Computed values

r2SCAN gives CaPt₄Al₆ (P6̄m2) a nearest neighbours (Pt–Al) of 2.52 Å and a nearest neighbours (Ca–Al) of 3.21 Å.
r2SCAN gives Au₇In₃ (P1̄) a nearest neighbours (Au–In) of 2.77 Å and a nearest neighbours (Au–Au) of 2.78 Å.
r2SCAN predicts that Sr₂ScSbO₆ (I4/m) has a nearest neighbours (Sb–O) of 1.98 Å, a nearest neighbours (Sc–O) of 2.08 Å and a nearest neighbours (Sr–O) of 2.62 Å.
r2SCAN predicts that LiAm₂RuO₆ (P2₁/c) has a nearest neighbours (Li–O) of 1.97 Å, a nearest neighbours (Ru–O) of 1.97 Å and a nearest neighbours (Am–O) of 2.29 Å.
r2SCAN gives K2AgClF6 (P-1) a nearest neighbours (Cl–F) of 1.88 Å, a nearest neighbours (Ag–F) of 1.92 Å and a nearest neighbours (K–F) of 2.60 Å.
r2SCAN+rVV10 predicts that RbNa₂AsS₄ (I4̄2m) has a nearest neighbours (As–S) of 2.17 Å, a nearest neighbours (Na–S) of 2.75 Å and a nearest neighbours (Rb–S) of 3.45 Å.
r2SCAN gives Mg₂Au₅Ge (Cmmm) a nearest neighbours (Au–Ge) of 2.82 Å, a nearest neighbours (Mg–Au) of 2.87 Å and a nearest neighbours (Au–Au) of 2.88 Å.
r2SCAN+rVV10 gives BiCdSe2Br (Pnma) a nearest neighbours (Cd–Se) of 2.71 Å, a nearest neighbours (Bi–Se) of 2.73 Å and a nearest neighbours (Cd–Br) of 2.79 Å.